compound & case & functional & remark & result \\
\hline
β-gallium oxide & (V_Ga + Ge_Ga) complex, charge 0, spin 1, on the Ga site with 4 O at a mean 1.84 Å and the Ga site with 4 O at a mean 1.84 Å, about C2h symmetry, nucleus: Ga with 4 O at 1.83 to 1.88 Å, 3.25 Å from the atom with the most spin, mean of 4 alike & HSE & the isotropic part lacks core polarization & smallest-magnitude principal value of the ⁶⁹Ga hyperfine tensor -1.15 MHz; ⁶⁹Ga A-tensor eigenvalue of intermediate magnitude -1.72 MHz; gallium-69 hyperfine parameter along the principal axis of strongest coupling -1.79 MHz \\
bare Ru(0001) & Si atom (bonded to F and 3 C) of intact adsorbed SiMe3F, coverage 0.99 per nm² & RPBE ΔSCF on r2SCAN+rVV10 geometries & not checked against measurements; at best metastable, as a reacted form is lower; the hole is probably overscreened in this small cell & core-level Si 2p3/2 binding-energy shift (relative to Si bonded to F and 3 C in gaseous SiMe3F, after adding the adsorbate-free surface's work function) -0.60 eV \\
fluorinated (-111) facet of m-HfO2 carrying 18.3 F per square nanometre & reaction Hf(acac)2* + F* + Sn(acac)2(g) → Hf(acac)3* + SnF(acac)(g) at a top Hf atom (originally bonded to already come out onto the surface, 6.3 Å from its site, and has 6 F), rebuilt surface structure, A_cell = 1.31 nm² & r2SCAN+rVV10 & not checked against measurements; crowded by its periodic images; the surface has many rebuilt forms, and lower ones may exist; the surface is metastable, as it has a lower form & reaction energy ΔE for taking up the ligand -0.29 eV \\
CHCOH adsorbed on Rh(111) & - & r2SCAN+rVV10//rev-vdW-DF2 & the same calculation in rev-vdW-DF2 missed its lab check; the slab's lower magnetic state isn't used & adsorption energy E_ads (negative = bound) -3.82 eV; formation energy taking CH4(g), H2O(g) and H2(g) as reference states 2.17 eV \\
Si(001)/Si4O5N2 interface & Si dangling bond (backed by three Si, a model of the Pb1 centre) near the interface, d = 1.1 Å into Si from interface 2, εF at EV of Si, vs. H2 molecules & HSE & one site in one model; not checked against measurements & E^f (q = +1), H-passivated site as reference 0.94 eV; E^f (q = 0), H-passivated site as reference 1.06 eV; E^f (q = -1), H-passivated site as reference 2.19 eV \\
HfO2/SiO2 bilayer on (110) silicon & O atom (bonded to 2 Si at 1.61 Å with an angle of 132°; 2.6 Å into the amorphous SiO2 from the Si/SiO2 interface at the channel's lower face) in a stack & HSE06 ΔSCF & atoms' shifts narrowly missed their lab check; one small model of the interface & O 1s core-level shift relative to the mean binding energy inside the amorphous SiO2 on the channel's top face -0.19 eV \\
sinoite (disilicon dinitride oxide) & (P_Si + C_N) complex, charge 0, atom: N with 1 P at 1.67 Å and 2 Si at 1.74 to 1.77 Å, 1.7 Å from the defect & HSE06 ΔSCF on r2SCAN geometries & such values missed their lab check & N 1s BE shift vs. pristine crystal 0.64 eV \\
gas-phase reaction InH2(CF3) → InH(CF3) + H & - & CCSD(T)//PBE0-D3(BJ) & not checked against measurements & bond-breaking enthalpy at 298 K 298.4 kJ/mol \\
surface of amorphous HfO2, initially clean, with HF adsorbed at an areal density of 5.0 nm⁻² & simulation cell with a 1.20 nm² cross-section parallel to the surface & r2SCAN+rVV10 & a rebuilt layer, which a real surface needn't reach; one patch of a glass that a learned potential made & E_VBM − E_vac for the upper half of the slab -6.83 eV; vacuum-referenced CBM projected on the upper half of the slab -2.54 eV \\
bilayer of H-WSTe (Te-W-S from the bottom) on WSe2 in AbA BcB stacking & site order bottom to top, uppercase = anion, coherently strained layers & DFT-LDA & not checked against measurements & spacing of the atomic planes bounding the van der Waals gap 3.329 angstrom; dipole potential step (upper vacuum relative to lower vacuum) -1300.1 mV; interlayer shear frequency ωS in the rigid-layer model 14.1 cm-1; wavenumber of the rigid-layer breathing mode 24.4 cm-1 \\
the aqueous cleavage of the Ga-O bond of [Ga(OH)3-OSi(OH)3]⁻ (a cluster model of a silicate of Ga) by HCl & 3 further explicit waters, etchant at 1 mol/L, its parts already together, a path on which the metal first binds the new group & ωB97M-V/SMD//B3LYP-D4 & this method missed its lab check; the vibrations don't confirm a saddle; includes the metal's uptake of water; the metal may hold too few waters; forms with a further bridge, which can be much lower, were left out & electronic energy of the Ga–Cl bond-forming first transition state with respect to the separated reactants -85.6 kJ/mol \\
amorphous indium gallium zinc oxide (In:Ga:Zn = 1:1:2 in atomic ratio) with interstitial hydrogen & S2 (162-atom structural model) & DD-PBE0 & a learned potential made the glass; not checked against measurements & position of the (+1/-1) defect level below the bottom of the conduction band (energetically most favourable site for each charge, hydride centres only at -1) -0.14 eV; energy separation EC − ET for the +1/-1 transition between the lowest-energy sites of the two charge states 0.27 eV \\
a-InZnO (In:Zn = 1:5) & O atom (bonded to 1 In and 3 Zn; 3.46 Å from the defect) at an O vacancy (charge +2; the missing O was bonded to 3 In and 2 Zn; nearest metals In at 2.5 Å, In at 2.5 Å, Zn at 2.5 Å, In at 2.6 Å and Zn at 2.7 Å) & r²SCAN & such values missed their lab check; a learned potential made the glass & ¹⁷O quadrupole coupling constant (C_Q) -1.81 MHz; quadrupolar asymmetry 0.59 \\
SiCl on Pt(111) & 1.29 nm² of surface per periodic cell & optB88-vdW//rev-vdW-DF2 & - & adlayer energy of formation normalized per adsorbate, 0.8 adsorbates per nm², reference gases SiH4, HCl and H2 -3.18 eV; adlayer energy of formation normalized per adsorbate, 3.1 adsorbates per nm², reference gases SiH4, HCl and H2 -3.07 eV; adlayer energy of formation normalized per adsorbate, 6.2 adsorbates per nm², reference gases SiH4, HCl and H2 -2.97 eV; adlayer energy of formation normalized per adsorbate, 7.0 adsorbates per nm², reference gases SiH4, HCl and H2 -2.89 eV \\
aqueous [AgI3]²⁻ & trigonal planar, singlet & B3LYP-D4/C-PCM with no outer waters & - & zero-point vibrational energy (ZPVE) 2.5 kJ/mol; harmonic vibrational wavenumber of the in-phase Ag–ligand stretch 92 cm-1; number of atoms coordinated to Ag 3 \\
diamond-structure Ge (Fd-3m) in which B replaces 0.463% of the atoms (N_B = 2.0×10²⁰ cm⁻³) & periodic dopants in the neutral charge state, undoped r2SCAN lattice vectors, spin-orbit effects omitted, bottom of the conduction band taken at L & TASK on r2SCAN geometries & the same calculation in HSE06 missed its lab check; the band edge that is followed isn't the host's outermost in this method & calculated shift in band-gap energy when the undoped host is given as many holes, balanced by a uniform negative background charge 0.002 eV \\
Ni/Si-terminated NiSi(111) with one Si atom in the outermost plane replaced by Sb & axes chosen so that b < a < c & r2SCAN+rVV10 on rescaled rev-vdW-DF2 geometries & the same calculation in rev-vdW-DF2 missed its lab check on pure metals & substitutional incorporation energy (Sb source: gaseous SbH3 minus 3/2 H2, Si sink: crystalline Si) -2.08 eV; solute segregation energy (zero at the corresponding site 4.9 Å deep, negative where this site is more stable) -2.24 eV \\
OH-terminated m-ZrO2(-111) (4.5 bridging OH nm⁻²) & O atom (in C2F3O2; bonded to C, and to Zr of the surface; one of 2 alike) of the adsorbed product of the step OH* + CF3COOH → O2CCF3* + H2O, adsorption density 0.75 nm⁻² & r2SCAN on r2SCAN+rVV10 geometries & the product may have lower forms & Bader charge on O in the ground state -1.26 e; q_Bader(O) with the core hole (hole charge included) -0.73 e; adsorbate's uptake of Bader electrons in response to core ionisation (overstates the charge transfer) 0.18 \\
the third transition state in the aqueous cleavage of the Si-O bond of Si(OSiH3)3-OH (a cluster model of SiO2) by H3PO4 & 3 further explicit waters, etchant at 1 mol/L, associative path; at this point: Si-O breaks & B3LYP-D4/C-PCM & - & Si(central)–O(leaving) bond length 2.274 angstrom; abs(ν_imag) 96 cm-1 \\
Cl2 on Si(100)-(2×1) with each dimer atom capped by a single H & intact molecule, surface coverage 0.85 nm^-2 & rev-vdW-DF2//r2SCAN+rVV10 & not checked against measurements; at best metastable, as a reacted form is lower in r2SCAN+rVV10 & adsorption energy (negative if bound) -0.29 eV \\
reaction Ti(CH3CH(CH3)O)2(NH3)* → Ti(CH3CH(CH3)O)2* + NH3* on N/Ti-terminated TiN(100) & - & rev-vdW-DF2 & this method puts whole depositions too far uphill & reaction energy with each species adsorbed separately -0.01 eV \\
gas-phase dissociative electron attachment e⁻ + MoPhCl5 → MoCl5⁻ + Ph & - & r2SCAN-D4//ωB97X-D3(BJ) & not checked against measurements & thermochemical threshold at 0 K -3.07 eV \\
free pair of neutral krypton and barium atoms & lowest electronic state found, unrestricted calculation & scalar-relativistic LDA & unlike r2SCAN's & net number of unpaired spins at a separation of 1.3 Å 2; net number of unpaired spins at a separation of 1.6 Å 0.00 \\
antiparallel stack of one upper PtSe2 layer and one lower GaSe layer with the AbbA AcB stacking pattern & site order bottom to top, uppercase = anion, coherently strained layers & optB86b-vdW & not checked against measurements; sensitive to the choice of valence shells & energy difference from the AbbA BaC stacking order 77.27 meV per unit cell; spacing of the atomic planes bounding the van der Waals gap 3.767 angstrom \\